{"formula": "Ti₃NbN", "sg": "Pm3̄m", "case": "neutral vacant nitrogen site (Va_N), 35-atom cell, from the pure elements", "xc": "r2SCAN", "defect formation enthalpy ΔH_f [eV]": 4.5}
{"formula": "In₆GaAs₂Sb₅", "sg": "Cm", "case": "neutral antimony antisite on the arsenic site (Sb_As) (next to 1 Ga and 3 In), 42-atom cell, from the pure elements", "xc": "HSE06", "remark": "doubtful: it includes the strain energy of another functional's geometry", "defect formation enthalpy ΔH_f [eV]": 0.2}
{"formula": "Sc3AgIn2", "sg": "P4/mmm", "case": "(110) surface, 4.7 Å film", "xc": "HISS", "remark": "doubtful: it includes the strain energy of another functional's geometry", "surface energy per unit area [J/m2]": 1.1}
{"formula": "Pt2Pd2Sn", "sg": "C2/m", "case": "(001) surface, 13.3 Å film", "xc": "rev-vdW-DF2", "near-Fermi-level density of states (DOS, window half-width ≈ 0.2 eV) [states/eV per atom]": 0.781}
{"formula": "FeBi₂", "sg": "I4/mcm", "case": "(101) surface plane, 6.5 Å film", "xc": "HSE12", "remark": "doubtful: it includes the strain energy of another functional's geometry", "surface energy per unit area [J/m2]": 0.3}
{"formula": "ZnSeO3", "sg": "Pnma", "case": "Ga substituting for Zn, 1 in 8", "xc": "HSE06", "remark": "doubtful: a missing or small moment may come from starting with too little spin, or none", "calculated largest energy gap near the Fermi level [eV]": 3.503, "calculated highest occupied to lowest unoccupied eigenvalue gap [eV]": 0.000}
{"formula": "Ti₃Co₂RuSi₃", "sg": "Amm2", "xc": "SG4", "remark": "doubtful: the cell and its end members may not have kept one structure", "ΔH_mix relative to TiCoSi (P6̄2m) and TiRuSi (P6̄2m) [meV/atom]": 6.434}
{"formula": "LiCaSn", "sg": "P6̄m2", "case": "(112̄0) surface plane, 7.3 Å film", "xc": "mBEEF", "near-Fermi-level density of states (DOS, window half-width ≈ 0.2 eV) [states/eV per atom]": 0.287}
{"formula": "Ni₅GaAs", "sg": "P4/mmm", "case": "silicon-on-arsenic substitution (Si_As), 1 in 4", "xc": "GAM", "energy of substitution [eV]": -1.2}
{"formula": "YPb₃", "sg": "Pm3̄m", "case": "calcium-on-yttrium substitution (Ca_Y), 12.5% Ca", "xc": "revTPSS", "remark": "doubtful", "near-Fermi-level density of states (DOS, window half-width ≈ 0.4 eV) [states/eV per atom]": 0.550}
{"formula": "BaCaSi", "sg": "Pnma", "case": "(010) surface, 5.0 Å film", "xc": "rMS-RPBEl", "remark": "doubtful: it includes the strain energy of another functional's geometry", "surface energy per unit area [J/m2]": 0.4}
{"formula": "V5Ge", "sg": "Cmmm", "xc": "MACE-MPA-0 (machine-learned potential)", "lowest optical-branch frequency at the BZ center (negative for an imaginary mode) [cm-1]": 118.7}